First-principles data

We ran DFT-PBE on the (11-20) surface of BaGeF6 (R-3m) (11.2 Å film) and found that its ionization energy is 8.98 eV.
When the (11-20) surface of InAuSb2 (P3m1) (6.4 Å slab) is calculated with DFT-PBE, the electron affinity is 4.39 eV.
When a freestanding sheet of ScSbSeTe2 (R3m) (layer number N = 1) is calculated with rVV10, the cleavage energy is 0.42 J/m2.
When the (0 1 0) surface of CeLaAl2Si2 (Imm2) (4.3 Å slab) is calculated with DFT-PBEsol, the work function is 3.13 eV.
We ran DFT-PBEsol on Ge replacing Ga in In2GaTe2Se (P3m1) (1-in-4 replacement) and found that its substitution energy is 0.37 eV.
We ran DFT-PBE on the (010) surface of Cd3SSeTe (Imm2) (8.9 Å film) and found that its mean distance to the nearest neighbour is 2.616 Å, its distance between the film's outermost nuclei is 7.216 Å and its shortest distance between two atoms is 2.506 Å.
We ran PBE+D3(BJ) on As substituting for S in orthorhombic SiS2 (Ibam) (1 in 24) and found that its net spin moment of the cell is 1.001 μB and its largest spin moment on one atom is 0.339 μB.
We ran DFT (LDA) on the (11-20) surface of MgSnN2 (R3m) (6.8 Å film) and found that its ionization energy is 5.35 eV.
When Sn3GeHfSiN8 (Pm) is calculated with DFT-PBE (remark: doubtful), the hole mass (harmonic mean over directions) is 1.565 m_e.
We ran DFT-PBE on the (11-20) surface of ordered In0.5Ga0.5Bi (P3m1) (9.4 Å slab) and found that its electron affinity is 3.90 eV.
We ran DFT-PBEsol on the neutral Mn vacancy (site 1 of 2) in MgMn3Te4 (P-4m2) (32-atom host supercell) and found that its mean outward shift of the defect site's first shell of neighbours is -0.108 Å and its largest shift of a host atom is 0.162 Å.
We ran DFT-r2SCAN on Pt replacing Co (next to 2 Co, 4 Fe and 6 Ni) in Fe2Co3Ni3 (Pmmm) (with 8.33% platinum) and found that its spin polarisation near the Fermi level is -61.16 %, its net spin moment of the cell is 50.93 μB and its largest spin moment on one atom is 3.032 μB.